We ran HSE06 on r²SCAN+rVV10 geometries on 3-layer WSe$_{2}$ with AbA BcB AbA stacking (sites lettered from the bottom, anions in capitals) (remark: not checked against measurements) and found that its E$_{v}$(Γ) vs. top-surface vacuum level is -5.278 eV, its projected weight of the highest-energy valence band state on layer 1 from the bottom is 20 %, its projected weight of the highest-energy valence band state on layer 2 from the bottom is 60 %, its projected weight of the highest-energy valence band state on layer 3 from the bottom is 20 %, its CBM energy at 0.53 of the distance from Γ to K, referenced to the top-surface vacuum level is -3.504 eV and its CBM weight on layer 1 from the bottom is 29 %.
We ran ωB97M-V//r²SCAN+rVV10 on the reaction O-H* + Ru(tmm)(CO)3 → O-Ru(CO)3(tmm·H)* (Ru(tmm)(CO)3 = tricarbonyl(trimethylenemethane)ruthenium) at a full inhibitor layer of 1,3-dimethylimidazol-2-ylidene (bound by IMe + H* → C5H9N2*; 0.7 per nm²) on amorphous SiO2 with 4.1 OH per nm² (1.45 nm² cell) (remark: not checked against measurements; one patch of a glass that a learned potential made; the slab has a lower form) and found that its TS energy relative to separated reactants is 0.74 eV, its barrier height measured from the adsorbed state is 1.49 eV, its increase in TS energy caused by the inhibitor, relative to the uninhibited surface, each at its best site is 0.61 eV and its adsorbed-product state energy with respect to the isolated reactants is -0.64 eV.